Simulation summary

r²SCAN gives alpha-AgGaO₂ a shear modulus of 49 GPa and a Young's modulus of 133 GPa.